rock-salt SrSe, (001) biaxial strain, ε = +2% by GGA-PBEsol → low-frequency dielectric constant 12 [measured: unstrained SrSe (Fm-3m): static permittivity 8.5]